Computed values

1. cubic NaAg3HfS4 (#215), neutral Ag-site vacancy (V_Ag), 36-atom cell, chemical potentials of the pure elements: GGA-PBEsol energy of formation 1.18 eV